Simulation summary

WSi₂ in I4/mmm, tetragonal, iron impurity atoms dissolved, rich limits set by the pure elements or spontaneous vacancies, ignoring other compounds by RPBE on r2SCAN geometries (remark: the same calculation in r2SCAN missed its lab check; may not be converged with the cell's size; this route is in doubt) → W-rich equilibrium activation enthalpy of diffusion via V_W, with its most stable site as the zero of energy 9.15 eV, equilibrium activation energy for diffusion by the W vacancy mechanism, relative to its most stable site (Si-rich limit) 8.24 eV